First-principles data

Compound	Symmetry	System	Method	Remark	Result	expt.
Cd5Zn(SH)S5Cl	Cmc21	-	HSE06+D3	-	formation enthalpy -0.8 eV per atom	-
hexagonal La3SnN	P6_3/mmc	-	r2SCAN meta-GGA	-	V/N 27 Å³/atom	-
monoclinic Na2Zn3O2Se2	C2/c	-	r2SCAN meta-GGA	-	mass density 4.44 g/cm3; decomposition energy ΔE_d (compound minus competing phases) 85 meV per atom; cohesive energy of the solid 3.19 eV per atom	-
tetragonal CsCoGa4Sb2	P4/mmm	-	r2SCAN meta-GGA	-	magnetic moment 0.0 μB/atom	-
orthorhombic Mn2P (dimanganese phosphide)	Pnma	(112)-oriented surface	r2SCAN meta-GGA	-	electron work function 4.0 eV	-
hexagonal YNb4S8(0001)	P6_3/mmc	-	r2SCAN meta-GGA	-	specific surface energy 0.8 J m⁻²	-
CuSiB6	Cmce	-	HSE06 hybrid DFT	-	formation enthalpy 0.0 eV per atom	-
tetragonal Cs3Al12O4N10	P-42m	-	HSE06 hybrid DFT	-	calculated bandgap energy 0.0 eV	-
rhombohedral Ba2TeSe	R-3m	-	HSE06 hybrid DFT	-	calculated bandgap energy 2.4 eV	-
trigonal Li4Cd2As2S	P-3m1	-	r2SCAN+rVV10	-	compression modulus 46 GPa	-
triclinic Mg2Be6Te3Se5	P1	-	HSE06 with spin-orbit coupling where it matters, averaged at 300 K, over all directions	-	average hole effective mass (HSE06) 0.58 m0	-
triclinic GdBi30CrSe40S8	P1	-	r2SCAN+rVV10	-	compression modulus 31 GPa	-
orthorhombic IrAsS	Pca2_1	-	r2SCAN meta-GGA	-	formation enthalpy -0.7 eV per atom	-
monoclinic KTl3V2Sb2O12(010)	Pm	-	r2SCAN+rVV10	-	specific surface energy 0.9 J m⁻²	-
Pd3Bi2S2	I213	neutral S vacancy	r2SCAN meta-GGA	-	vacancy-induced change in total magnetic moment 0.00 μB	-
tetragonal Ga2Sb4O8S	P-42_1c	-	r2SCAN+rVV10	-	mass density 6.01 g/cm3; decomposition energy ΔE_d (compound minus competing phases) 103 meV per atom; cohesive energy of the solid 4.29 eV per atom	-
orthorhombic LaRhSe3	Pnma	-	HSE06 hybrid DFT	-	calculated bandgap energy 0.7 eV	-
orthorhombic CaLa3Co4Al8	Cmcm	-	r2SCAN meta-GGA	-	formation enthalpy -0.4 eV per atom	-
triclinic ZnBe8(SeO5)(SeO4)8(-111)	P1	-	r2SCAN meta-GGA	may be polar	specific surface energy 0.6 J m⁻²	-
Sr2Ca3Si2N6	C2/c	-	an estimate of Ce³⁺'s light (r2SCAN+U ΔSCF and a learned potential's force constants, scaled to measurement)	-	predicted energy of the 5d–4f luminescence of Ce³⁺ 1.13 eV	-
tetragonal Cu2ZnSiSe4 (copper zinc silicon selenide)	I-42m	-	r2SCAN meta-GGA	-	mass density 5.27 g/cm3; decomposition energy ΔE_d (compound minus competing phases) 6 meV per atom; cohesive energy of the solid 3.49 eV per atom	Cu2ZnSiSe4 (orthorhombic, Pmn21): density = 5.25 g/cm³ (calculated from lattice parameters)
NaLa2S3	P-3m1	(01-13) surface	r2SCAN meta-GGA	-	specific surface energy 0.5 J m⁻²	-
triclinic LiBa23Sr6O30	P1	-	PBE0	-	calculated bandgap energy 1.3 eV	-
monoclinic Li2MgAl2S5	P2_1	-	r2SCAN meta-GGA	-	magnetic moment 0.0 μB/atom	-